Q: What does DD-r²SCANH give for a bismuth-on-lead substitution (Bi(Pb)) (site 7 of 9) in Pb5Ge3O11 (P3) (1/15 substitution) (remark: doubtful)?
A: The cell spin magnetic moment is 1 Bohr magnetons.

Q: What does DFT-PBEsol give for the (10-11) surface of V2S3 (R-3c) (7.0 Å film) (remark: doubtful)?
A: The specific surface energy is 1.33 J/m^2.

Q: What does r²SCAN-L give for VCrFeSi (F-43m)?
A: The DOS near E_F (about ±0.4 eV) is 0.654 states/eV per atom, the spin polarisation of the electronic states near the Fermi level is -71.02 % and the maximum spin magnetic moment on a single atom is 0.881 Bohr magnetons.

Task: estimate the HISS result for the (100) surface of SrZn3 (Pmmn) (10.7 Å film).
Answer: computed bandgap 0.00 eV

Task: estimate the EV93 result for a (11-20)-oriented surface of KNaTeBr6 (P312) (thickness t = 11.0 Å).
Answer: computed bandgap 1.02 eV

Task: estimate the DFT-r2SCAN result for a bismuth-on-sulfur substitution (Bi(S)) in LaCu3S3 (R-3) (1/12 substitution).
Answer: lattice constant a 6.805 Å, unit cell dimension c 20.32 Å, ⟨d_NN⟩ (dopant site, 4-fold coordination) 2.666 Å and per-atom volume change ΔV/V_0 2.865 %

Task: estimate the PET-OMat-S (machine-learned potential) result for a neutral Zr-on-Ti antisite in ScZrTiAl (P4/nmm) (32-atom cell, from the pure elements).
Answer: defect formation energy -0.06 eV

Task: estimate the DFT-HSE06 result for a (001)-oriented surface of CdSe (P4_2/mnm) (thickness t = 10.8 Å).
Answer: computed bandgap 2.09 eV
Measurements on bulk CdSe (phase not stated) find a band gap of 1.8 eV (300 K, direct; wurtzite or zinc blende not distinguished).